First-principles data

rev-vdW-DF2 gives GaInAsSb (space group R3m) an electronic density of states near the Fermi level (within about 0.4 eV) of 0.131 states/eV per atom. r2SCAN gives Mg₂PCl(11-20) surface (space group P-6m2, no. 187) (11.2 Å thick film) an EA of 3.04 eV. r2SCAN gives Pb₃CdTe₄ (space group R-3m, no. 166) a harmonic average of the effective mass of holes over crystal directions of 0.221 m_0. PBEsol gives Hf₂CrN₃ (space group Fmmm, no. 69) an electronic density of states near the Fermi level (within about 0.4 eV) of 0.315 states/eV per atom, a spin polarisation near the Fermi level of 1.86 % and a maximum spin magnetic moment on a single atom of 2.555 μ_B.